Mo₂NiCo [P4/mmm] | r²SCAN (remark: doubtful) | electronic DOS in a window of about ±0.2 eV centered on the Fermi energy 0.843 states/eV per atom | average v_F 3.329 10⁵ m/s | modulus of rigidity (Hill average) 116.5 GPa | Young's modulus (Voigt–Reuss–Hill average) 305.0 GPa | stiffness matrix element C11 352.7 GPa | stiffness matrix element C12 265.7 GPa